Simulation summary

Q: What does r²SCAN+rVV10 with HSE06 band edges give for the hexagonal BaNiO3 (10-10)/rhombohedral Sr3P2O8 (0001) heterojunction?
A: The valence offset (film less substrate) is -0.03 eV and the conduction offset (film less substrate) is -4.37 eV.

Task: estimate the r²SCAN+rVV10 result for the Na (110)–fluorite-structured SrF2 (111) interface.
Answer: spacing 2.49 Å

Task: estimate the r²SCAN with HSE06 band edges result for ReSi3/a-HfSiO4 (remark: a learned potential made the glass; doubtful).
Answer: hole barrier 4.544 eV

Q: What does r²SCAN+rVV10 give for the Nb (110)–β-NaFeO2-structured LiGaO2 (010) interface (remark: this method failed its lab check)?
A: The work of separation is 2.17 J/m², the work of adhesion (at most twice the metal's surface energy) is 2.17 J/m² and the contact angle is 97 degrees.